Calculated properties

When Hf0.5Zr0.5O2 with the monoclinic P21/c structure, Tm acceptors on 18.8% of the cation sublattice, O-site vacancies (4.69%) providing charge compensation (zero pressure, one Hf13Zr13Tm6O61 SQS) is calculated with r2SCAN (remark: not checked against measurements; the polar phase is strongly distorted), the total energy relative to the ferroelectric orthorhombic phase (Pca21) is -27.1 meV per formula unit.